Computed values

The neutral H vacancy in B2 cesium hydride (32-atom cell) was studied in GGA-PBE, where its mean outward shift of the defect site's first shell of neighbours equals 0.059 Å and its largest shift of a host atom equals 0.059 Å. Within GGA-PBEsol, a neutral Mn vacancy in Rb2MnTe2 (C2/c) (30-atom cell) is found to have a mean outward shift of the defect site's first shell of neighbours of 0.235 Å and a largest shift of a host atom of 0.406 Å. Neutral antisite Se on the Ta sublattice (6-fold site) in monoclinic NbTa2Se2Te4 (Cm, #8) (27-atom cell) was studied in PBE+D3(BJ), where its mean outward shift of the defect site's first shell of neighbours equals 0.012 Å and its largest shift of a host atom equals 0.476 Å. Within r²SCAN, the neutral K vacancy (next to 4 Cl and 2 I) in cubic ordered KI0.25Cl0.75 (Pm-3m, #221) (32-atom cell) is found to have a mean outward shift of the defect site's first shell of neighbours of -0.347 Å and a largest shift of a host atom of 1.632 Å. Within GGA-PBE, the neutral Sc vacancy (site 2 of 2) in monoclinic InAlSc4N6 (C2/m, #12) (24-atom cell) is found to have a mean outward shift of the defect site's first shell of neighbours of 0.151 Å and a largest shift of a host atom of 0.182 Å. Within GGA-PBEsol, the neutral O vacancy (next to 2 Ge and 1 Sn) in orthorhombic ordered Sn0.5Ge0.5O2 (Pnc2, #30) (24-atom cell) is found to have a mean outward shift of the defect site's first shell of neighbours of -0.038 Å and a largest shift of a host atom of 0.257 Å. The neutral Sb vacancy in cubic GaMo6Sb (Pm-3, #200) (32-atom cell) was studied in GGA-PBE, where its mean outward shift of the defect site's first shell of neighbours equals -0.110 Å and its largest shift of a host atom equals 0.111 Å. A neutral As vacancy (next to 3 Al and 1 In) in In2Al4P3As3 (Cm) (36-atom cell) was studied in r²SCAN, where its mean outward shift of the defect site's first shell of neighbours equals -0.189 Å and its largest shift of a host atom equals 0.701 Å. The neutral Al vacancy (next to 8 Al and 3 Ni) in hexagonal Al5Ni2 (P63/mmc, #194) (28-atom cell) was studied in GGA-PBE, where its mean outward shift of the defect site's first shell of neighbours equals -0.027 Å and its largest shift of a host atom equals 0.148 Å. The neutral Al vacancy in tetragonal Al2Mg (I4/mmm, #139) (27-atom cell) was studied in r²SCAN, where its mean outward shift of the defect site's first shell of neighbours equals -0.018 Å and its largest shift of a host atom equals 0.090 Å. The neutral Hf vacancy in rhombohedral HfNiO3 (R-3, #148) (40-atom cell) was studied in GGA-PBE, where its mean outward shift of the defect site's first shell of neighbours equals 0.194 Å and its largest shift of a host atom equals 0.317 Å. Within GGA-PBE, the neutral Si vacancy (site 2 of 2) in tetragonal ZrHfSi2O8 (I-4m2, #119) (36-atom cell) is found to have a mean outward shift of the defect site's first shell of neighbours of 0.073 Å and a largest shift of a host atom of 0.111 Å. Within GGA-PBEsol, the neutral W vacancy in tetragonal tungsten disilicide (I4/mmm, #139) (27-atom cell) is found to have a mean outward shift of the defect site's first shell of neighbours of -0.030 Å and a largest shift of a host atom of 0.044 Å. The neutral P vacancy (site 1 of 5) in monoclinic ordered In0.8Al0.2P (Cm, #8) (30-atom cell) was studied in r²SCAN, where its mean outward shift of the defect site's first shell of neighbours equals -0.274 Å and its largest shift of a host atom equals 0.478 Å. The neutral Si vacancy (site 1 of 3) in monoclinic TaSi3C4 (Cm, #8) (24-atom cell) was studied in r²SCAN, where its mean outward shift of the defect site's first shell of neighbours equals 0.147 Å and its largest shift of a host atom equals 0.204 Å. Within GGA-PBEsol, the neutral C vacancy in rhombohedral Hf2CN (R-3m, #166) (32-atom cell) is found to have a mean outward shift of the defect site's first shell of neighbours of 0.058 Å and a largest shift of a host atom of 0.064 Å.